| Compound | Space group | Functional | Remark | Result |
|---|---|---|---|---|
| CuAg$_{2}$SnTe$_{4}$ | I$\bar{4}$2m, tetragonal | HSE | doubtful: it includes the strain energy of another functional's geometry | formation energy -0.18 eV/atom |
| RbLiZnSe$_{2}$ | I$\bar{4}$m2, tetragonal | r²SCAN | - | volume 24.4 Å³/atom |